ZrPd$_2$O$_6$ in #162, -0.5% strain applied along the [1-100] axis | PBEsol | lowest optical-branch frequency at the BZ center (negative for an imaginary mode) 194.7 1/cm